Calculated properties

Compound & Space group & Functional & Remark & Index of refraction (n) & Refractive index anisotropy (Δn) & lab value \\
\hline
wurtzite CdS & P63mc & LDA & of the electrons alone, at long wavelengths & 2.54 & 0.0175 & refractive index = 2.529 (wurtzite), size of the birefringence = 0.018 (single crystal, at 650 nm) \\